Calculated properties

compound & case & theory & remark & result \\
\hline
*(CH3)3CNH2 → *CH3C(CH2)(CH3)NH2 + *H on PF3*-precovered Mo(110), 3.6 PF3* nm⁻² & surface cell area 1.12 nm² & optB88-vdW//rev-vdW-DF2 & the same calculation in rev-vdW-DF2 missed its lab check on clean surfaces' barriers & activation energy (Ea) relative to the adsorbed reactant state 0.70 eV; ETS(covered) − ETS(clean), both relative to the gas phase -0.50 eV \\
CCHCHCHCHC(ads) → CCHCHCCHC(ads) + H(ads) on the Ru(0001) surface & - & rev-vdW-DF2 & this method missed its lab check & activation energy (Ea) relative to the adsorbed reactant state 0.53 eV \\
splitting of Rh(CH2CHCH2)(CH2CHCH)* into co-products Rh(CH2CHCH2)* and CH2CHCH* on the (111) face of rhodium & - & r2SCAN+rVV10//rev-vdW-DF2 & the same calculation in rev-vdW-DF2 missed its lab check; the saddle has no imaginary mode on a rigid slab; the slab's lower magnetic state isn't used & activation energy (Ea) relative to the adsorbed reactant state 0.46 eV \\